Simulation summary

| crystal | symmetry | case | theory | remark | result |
|---|---|---|---|---|---|
| tetragonal CaLaPd₅As₂ | P4/mmm | neutral V_Ca, 36-atom cell, from the pure elements | r2SCAN meta-GGA | - | E_f 3.50 eV |
| monoclinic ZrO₂ (010) surface | C2/m | 10.4 Å film | HISS+SOC | - | valence band maximum below the vacuum level 7.29 eV |
| trigonal Hf₅Si₄ | P-31m | neutral V_Si (8-fold site), 54-atom cell, Si-rich | DFT (PBEsol) | - | E_f 1.01 eV |
| orthorhombic PbFe₂HfO₆ (010) surface | Pmn2₁ | 11.1 Å film | MACE-MPA-0 (machine-learned potential) | not the ground state | specific surface energy 0.59 J/m² |
| hexagonal Ta₂NbMoSe₈ | P-6m2 | Bi_Ta, 25% Bi | rVV10 | - | average DOS within approximately ±0.4 eV of the Fermi level 0.565 states/eV per atom |
| trigonal TlCrVI₆ (11-20) surface | P312 | 3.5 Å film | r2SCAN meta-GGA | - | largest local spin magnetic moment μ_spin 3.474 Bohr magnetons |
| Sr3MgPd3 | Cmcm | - | HSE06 hybrid DFT | - | atomic volume 26.7 Å³ per atom |
| Ti2ZnN | P63/mmc | Bi substituting for Zn, 1 in 8 | r2SCAN meta-GGA | - | average DOS within approximately ±0.4 eV of the Fermi level 0.447 states/eV per atom |
| orthorhombic Sn₂CN₂O | Pccn | - | HSE06 hybrid DFT | - | calculated largest gap near E_F 1.996 eV; calculated energy of the lowest unoccupied state relative to the highest occupied state 1.996 eV |
| trigonal HfZr₂Se₃Te₃ | P3m1 | S_Te (site 3 of 3), 1 in 12 | optPBE-vdW | doubtful: it includes the strain energy of another functional's geometry | substitution energy E_sub -1.27 eV |
| trigonal Ta₂CrMn₈Al | P3m1 | neutral V_Mn (next to 3 Al, 6 Mn and 3 Ta), 36-atom cell | r2SCAN+rVV10 | doubtful | average DOS within approximately ±0.4 eV of the Fermi level 0.970 states/eV per atom; spin polarization near E_F 6.54 %; total magnetization of the cell 21.94 Bohr magnetons; largest local spin magnetic moment μ_spin 2.564 Bohr magnetons |
| tetragonal YCuBC (100) surface | P4/nmm | 7.1 Å film | HISS | - | work function 3.24 eV |
| Cs4KCuO2Se | P4/mmm | neutral Cu-on-Se antisite, 36-atom cell | DFT (PBEsol) | doubtful | total magnetization of the cell 0.500 Bohr magnetons; largest local spin magnetic moment μ_spin 0.050 Bohr magnetons |
| HfZr2CN2 | I4/mmm | - | r2SCAN meta-GGA | - | average DOS within approximately ±0.2 eV of the Fermi level 0.252 states/eV per atom |
| PtN2 | Pa-3 | - | r2SCAN meta-GGA | doubtful: two programs disagree under PBEsol | ΔE_f 0.31 eV/atom |
| triclinic SnGeSi₂O₈ | P1 | - | DFT (PBEsol) | - | ΔE_f -2.18 eV/atom |
| tetragonal LaMnIn₅ | P4/mmm | neutral V_In (11-fold site), 28-atom cell | r2SCAN+rVV10 | - | average DOS within approximately ±0.4 eV of the Fermi level 0.483 states/eV per atom; spin polarization near E_F -14.19 %; total magnetization of the cell 13.93 Bohr magnetons; largest local spin magnetic moment μ_spin 3.973 Bohr magnetons |
| cubic HfFeIrGa | F-43m | - | r2SCAN meta-GGA | doubtful | ΔE_f -0.53 eV/atom |
| tetragonal VMn₅Ga₄ | P4/mmm | - | PET-OMat-S (machine-learned potential) | - | G_Hill 52.13 GPa; E_Hill 132.8 GPa; single-crystal elastic constant C11 199.7 GPa; single-crystal elastic constant C12 59.03 GPa; single-crystal elastic constant C13 79.21 GPa; single-crystal elastic constant C33 97.60 GPa |
| tetragonal Ti₄RuNi₃ | P4/mmm | - | SOGGA | - | average DOS within approximately ±0.4 eV of the Fermi level 1.208 states/eV per atom |
| SrAg6As2 | P4/mmm | neutral Sr-on-Ag antisite (site 3 of 3), 36-atom cell, from the pure elements | SevenNet-0 (machine-learned potential) | - | E_f -0.61 eV |
| tetragonal FePd₃ (100) surface | I4/mmm | 3.8 Å film | PET-OMat-S (machine-learned potential) | - | specific surface energy 1.53 J/m² |
| trigonal InGa₃Se₂S₂ | P-3m1 | Al_Ga (next to 1 Ga and 3 Se), 1 in 18 | rVV10 | - | calculated largest gap near E_F 0.508 eV; calculated energy of the lowest unoccupied state relative to the highest occupied state 0.508 eV |
| monoclinic GaAl₄P₄Sb | C2 | - | evGW0@PBEsol | - | calculated energy band gap 1.26 eV |
| monoclinic Rb₄AuICl₂ | P2/m | Te_Cl (site 2 of 2), 1 in 8 | r2SCAN meta-GGA | - | total magnetization of the cell 1 Bohr magnetons; largest local spin magnetic moment μ_spin 0.767 Bohr magnetons |
| hexagonal Mg₃NiPd₂Ga₃ | P-62m | - | SevenNet-0 (machine-learned potential) | - | single-crystal elastic constant C44 29.46 GPa; maximum phonon frequency at Γ (simulation cell) 224.9 cm⁻¹; Voigt-Reuss-Hill Poisson ratio ν_VRH 0.402; longitudinal sound speed in the polycrystalline material 4.243 km/s; transverse acoustic velocity v_T in polycrystalline form 1.716 km/s; θ_D^el 228.0 K |
| tetragonal CrRh₄ (110) surface | I4/m | 4.2 Å film | PBEsol+DMFT | - | largest lasting magnetic moment of any d shell in the paramagnetic regime 2.549 Bohr magnetons; maximum short-time (τ = 0) d-shell moment 3.105 Bohr magnetons |
| tetragonal LiYS₂ (101) surface | I4₁/amd | 9.7 Å film | r2SCAN+rVV10 | - | valence band maximum below the vacuum level 6.12 eV |
| Rh3Pd | P4/mmm | (110) surface, 7.6 Å film | BLYP | doubtful: it includes the strain energy of another functional's geometry | specific surface energy 1.48 J/m² |
| tetragonal HfIrRhSn | I-4m2 | Ta_Hf, 1 in 8 | DFT (PBEsol) | - | substitution energy E_sub 1.38 eV |
| tetragonal Cu₃SbTe₄ | I-42m | - | r2SCAN+rVV10 | - | ΔE_f -0.06 eV/atom |
| trigonal La₉Co₂NiBi₃ | P-3m1 | - | r2SCAN meta-GGA | - | average DOS within approximately ±0.4 eV of the Fermi level 0.926 states/eV per atom; formation energy referenced to the Pm-3m phases of La₃CoBi and La₃NiBi 0.336 meV per atom |